Calculated properties

At the PBEsol on r²SCAN geometries level, F on N's site (in the electrode's outer plane; nearest its centre are F at 0.0 Å, Ti at 2.2 Å and Ti at 2.2 Å) in a stack of TiN(001)/amorphous HfO₂/TiN(001) with an excess of 5.2 O atoms nm⁻² (remark: atoms' shifts narrowly missed their lab check; one small model of the interface; the stack has a lower, rebuilt form; includes a wider rearrangement of the stack; atoms move off their sites) shows an initial-state ΔBE(N 1s) due to the defect (single atom, 3rd highest ΔBE of 3 site types 2.9 Å from defect center) of -0.38 eV, an initial-state N 1s binding-energy shift caused by the defect (mean over 2 atoms 2.9 Å from the defect's centre, the 2nd highest in value of 3 sorts there) of -0.30 eV, a defect-induced initial-state N 1s binding-energy shift for one atom 2.9 Å from the defect center (highest value among 3 site types at that distance) of 0.10 eV, an initial-state ΔBE(N 1s) due to the defect (single atom, 3rd highest ΔBE of 3 site types 3.0 Å from defect center) of -0.42 eV, an initial-state N 1s BE shift due to the defect for the atom with the 2nd highest of 3 distinct values 3.0 Å from its center of 0.01 eV and an initial-state N 1s binding-energy shift caused by the defect (mean over 2 atoms 3.0 Å from the defect's centre, the highest in value of 3 sorts there) of 0.10 eV.
According to PBEsol on HSE06 geometries, an N vacancy (charge -1; 2.3 Å into the amorphous Si3N4 from the interface at the N face (000-1) of Al0.25Ga0.75N; nearest its centre are H at 1.2 Å, N at 1.8 Å and Si at 2.0 Å) in a stack of Si3N4 on the polar faces of Al0.25Ga0.75N (remark: atoms' shifts narrowly missed their lab check; one small model of the interface; includes a wider rearrangement of the stack; a bond of the stack has broken) has a defect-induced initial-state N 1s binding-energy shift averaged over 2 atoms 3.6 Å from the defect center (higher-valued of 2 site types at that distance) of -0.29 eV.